According to HSE06 hybrid DFT, CaSr₂BaSe₄ in Cmmm, no. 65 has a formation enthalpy of -2.2 eV atom⁻¹. According to SevenNet-0 (machine-learned potential), AlMgY in Imma, no. 74 has a volume per atom of 23 Å³/atom.